Simulation summary

With HSE06 ΔSCF on r2SCAN geometries, we obtain for the nearest metal to an H on metal at an O vacancy holding one H (charge +1) in amorphous In-Zn mixed oxide with a molar In-to-Zn ratio of 1:1 (remark: not checked against measurements; a learned potential made the glass; without the cell's charged background, about 0.2 eV higher per unit of positive charge; some sites include a lasting rearrangement of the glass) a core-level In 3d binding-energy shift (relative to its element's mean in the defect-free film, mean over 6 sites where that is In) of 0.16 eV, a core-level In 3d binding-energy shift (relative to its element's mean in the defect-free film, lowest of 6 sites where that is In) of -0.16 eV, a core-level In 3d binding-energy shift (relative to its element's mean in the defect-free film, highest of 6 sites where that is In) of 0.65 eV, a core-level Zn 2p binding-energy shift (relative to its element's mean in the defect-free film, mean over 6 sites where that is Zn) of 0.28 eV, a core-level Zn 2p binding-energy shift (relative to its element's mean in the defect-free film, lowest of 6 sites where that is Zn) of 0.12 eV and a core-level Zn 2p binding-energy shift (relative to its element's mean in the defect-free film, highest of 6 sites where that is Zn) of 0.47 eV.
Calculations on an O atom (bonded to 1 In, 1 Ga and 2 Zn at 1.86 to 2.32 Å) in amorphous InGaZnO4 with a low mass density of 4.75 g cm⁻³ (defect-free quenched configuration #8) with r2SCAN with semicore states (remark: such values missed their lab check; a learned potential made the glass) yield a quadrupole coupling C_Q of ¹⁷O of -2.20 MHz.
With PBE0-D3(BJ)//ωB97X-D3(BJ), we obtain for dissociative electron attachment to gas-phase Y(SH)2 forming SH⁻ and Y(SH) (remark: not checked against measurements) a thermochemical threshold energy at 0 K of 1.59 eV.
Calculations on a Zn atom (bonded to 4 O; 2.81 Å from the defect) at an O vacancy holding one H (charge -1; as H on metal; the missing O was bonded to 1 In and 3 Zn; nearest metals Zn at 1.5 Å, Zn at 1.8 Å, In at 2.0 Å, Zn at 2.5 Å and Zn at 3.1 Å) in amorphous In-Zn mixed oxide with a molar In-to-Zn ratio of 1:3 with HSE06 on r2SCAN geometries (remark: such values missed their lab check; a learned potential made the glass; it may ionize in a larger cell; metals trap two of the electrons, and in HSE06 such forms are almost never as stable as charge +1) yield a quadrupole coupling C_Q of ⁶⁷Zn of 36.2 MHz.
Calculations on D019 MoIr3 ((11-20)-oriented single crystal, current direction [0001], completely diffuse boundary scattering at the surfaces) with r2SCAN + a Boltzmann size-effect model (remark: not checked against measurements; its bulk resistivity comes from a calculation that missed its lab check) yield a thin-film resistivity at 295 K (5 nm thick) of 20.3 μΩ cm, a thin-film resistivity at 295 K (10 nm thick) of 17.4 μΩ cm and a thin-film resistivity at 295 K (20 nm thick) of 15.9 μΩ cm.
Calculations on PF2 adsorbed on the Rh (211) facet with rev-vdW-DF2 (remark: this method missed its lab check) yield a formation energy (against HF(g), PH3(g) and H2(g)) of -2.96 eV.
With LAK on r2SCAN geometries, we obtain for an In atom (bonded to 5 O at 2.07 to 2.15 Å) in non-crystalline In–Ga–Zn oxide with [In]:[Ga]:[Zn] = 3:1:1 (defect-free quenched configuration #4) (remark: such values missed their lab check, which had only other elements; a learned potential made the glass) a quadrupole coupling C_Q of ¹¹⁵In of 190 MHz.
Calculations on the band of the Ge-H stretch of GeH bonded to Ge and two Si (one mode per cell) at the reacting site after the step SiH2Cl2(g) → SiHCl2* + H* (at two bonded surface atoms (bare Ge and bare Ge)) on otherwise H-covered Si(110) (1.3 nm² cell) with r2SCAN+rVV10 (remark: not checked against measurements; this method's intensities are noisy on Si and Ge, and weak ones by twofold or more; the product may have lower forms) yield an infrared intensity (per cell, field normal to the surface) of 9.3 km/mol.